## lithium nickel vanadate (LiNiVO4) (P4_122), (100) surface plane
r2SCAN+U results
surface energy γ: 1.03 J/m^2

## K2CaP2O6 (R-3m)
HSE results
theoretical energy gap: 6.26 eV